Q: What does r²SCAN give for NiHf7O16 [C2/c, No. 15]?
A: The total magnetic moment per atom is 0.00 Bohr magnetons per atom.

Q: What does r2SCAN+rVV10 give for Y4Si9 [P-6]?
A: The total magnetic moment per atom is 0.00 Bohr magnetons per atom.

Task: estimate the r²SCAN result for Ti8C4H [R-3m, No. 166].
Answer: total magnetic moment per atom 0.00 Bohr magnetons per atom

Task: estimate the r²SCAN result for Co3Sn6RuTe6 [R-3, No. 148].
Answer: total magnetic moment per atom 0.00 Bohr magnetons per atom

Task: estimate the r2SCAN+U result for YBi3O6 [P21/c, No. 14].
Answer: total magnetic moment per atom 0.00 Bohr magnetons per atom

Q: What does r²SCAN give for Na3TlY4Se2S6 [R-3m, No. 166]?
A: The total magnetic moment per atom is 0.00 Bohr magnetons per atom.

Q: What does r2SCAN+rVV10 give for Rb3K(TeO3)2 [P-3, No. 147]?
A: The total magnetic moment per atom is 0.00 Bohr magnetons per atom.

Task: estimate the r²SCAN result for Zr4PbC3 [P63/mmc].
Answer: total magnetic moment per atom 0.00 Bohr magnetons per atom